## ordered Zr0.5Hf0.5Si [P21/m], gallium replacing silicon (Ga_Si) (next to 3 Hf, 2 Si and 4 Zr), 1 in 16
MACE-MPA-0 (machine-learned potential) results
substitution energy: 0.54 eV

## SiGe [P1], Al substituting for Si (site 3 of 6), 1 in 12
DFT-LDA results
remark: doubtful: it includes the strain energy of another functional's geometry
substitution energy: 0.64 eV

## CdI2-type MgCl2, silver replacing magnesium (Ag_Mg), 1 in 9
DFT-LDA results
remark: doubtful: it includes the strain energy of another functional's geometry
substitution energy: 5.11 eV

## AlScO3 [R32], zinc replacing aluminum (Zn_Al), 1 in 8
SevenNet-l3i5+D3(BJ) (machine-learned potential) results
substitution energy: 4.58 eV

## HgCuBa2S4 [P4/mmm], selenium replacing sulfur (Se_S) (5-fold site), 1 in 16
revPBE results
remark: doubtful: it includes the strain energy of another functional's geometry
substitution energy: -0.03 eV

## L11 PdPt, lead replacing platinum (Pb_Pt), 1 in 16
GGA-PBE results
substitution energy: -0.19 eV

## Sn3SiGe2C6 [Cm], gallium replacing germanium (Ga_Ge), 1 in 6
DFT-LDA results
remark: doubtful: it includes the strain energy of another functional's geometry
substitution energy: 0.56 eV

## face-centered cubic Pt, substitutional manganese dopant (Mn_Pt), 1 in 27
GGA-PBEsol results
substitution energy: -1.35 eV

## ordered AlAs0.75Sb0.25 [Pmm2], tellurium replacing antimony (Te_Sb), 1 in 4
TPSS results
remark: doubtful: it includes the strain energy of another functional's geometry
substitution energy: 0.40 eV

## ordered In0.5Al0.5O [P63/mmc], lead replacing indium (Pb_In), 1 in 8
r²SCAN results
remark: doubtful: it includes the strain energy of another functional's geometry
substitution energy: 1.35 eV

## Lu2TaNbO8 [P2], N substituting for O (site 2 of 4), 1 in 16
r2SCAN+D3(BJ)-ATM results
remark: doubtful: it includes the strain energy of another functional's geometry
substitution energy: 5.28 eV

## ordered GeSb2Se0.5Te3.5 [P1], bismuth replacing antimony (Bi_Sb) (site 3 of 4), 1 in 8
optB88-vdW results
remark: doubtful: it includes the strain energy of another functional's geometry
substitution energy: -0.23 eV